Calculated properties

* CoIr4Zn in P4/mmm: rVV10 lowest optical phonon at the zone centre (negative if imaginary) 58.94 cm⁻¹
* Sr2PtCoSi2 in P-4m2: optB88-vdW (remark: doubtful: it relaxed to a cell whose proportions differ from the given one's by over 8%) lowest optical phonon at the zone centre (negative if imaginary) 100.2 cm⁻¹
* CdZn4S2Se3 in R3m: PET-OMat-S (machine-learned potential) lowest optical phonon at the zone centre (negative if imaginary) 33.62 cm⁻¹
* Mg3SSeTe in Imm2: BLYP+D3(BJ) lowest optical phonon at the zone centre (negative if imaginary) 49.82 cm⁻¹
* TiPo in P63/mmc: HSE lowest optical phonon at the zone centre (negative if imaginary) 94.89 cm⁻¹
* V2Fe3Pt3 in Pmmm: MACE-MPA-0 (machine-learned potential) lowest optical phonon at the zone centre (negative if imaginary) 78.08 cm⁻¹
* Mn2IrCo2PdGa2 in P-4m2: SevenNet-l3i5 (machine-learned potential) lowest optical phonon at the zone centre (negative if imaginary) 46.65 cm⁻¹
* TiNi6Sb in P4/mmm: MACE-MPA-0 (machine-learned potential) lowest optical phonon at the zone centre (negative if imaginary) 106.6 cm⁻¹
* Pu in Fddd, (010)-plane biaxial strain: +2.4%: MACE-MPA-0 (machine-learned potential) lowest optical phonon at the zone centre (negative if imaginary) 127.8 cm⁻¹
* V4Nb in R-3m: MACE-MPA-0 (machine-learned potential) lowest optical phonon at the zone centre (negative if imaginary) 181.2 cm⁻¹
* Hf3Si2 in P4/mbm: PET-OMat-S (machine-learned potential) lowest optical phonon at the zone centre (negative if imaginary) 98.20 cm⁻¹
* DyRu2Pb2 in I4/mmm: PET-OMat-S (machine-learned potential) lowest optical phonon at the zone centre (negative if imaginary) -43.50 cm⁻¹
* SiHBr3 in P63, at 4 GPa: vdW-DF-cx lowest optical phonon at the zone centre (negative if imaginary) 63.16 cm⁻¹
* Ba3Ga2Ge2 in Immm: r²SCAN lowest optical phonon at the zone centre (negative if imaginary) 51.70 cm⁻¹
* Y4SiO8 in C2/m: SevenNet-l3i5 (machine-learned potential) lowest optical phonon at the zone centre (negative if imaginary) -414.3 cm⁻¹
* Y2W in I4/mmm: GGA-PBEsol lowest optical phonon at the zone centre (negative if imaginary) 100.8 cm⁻¹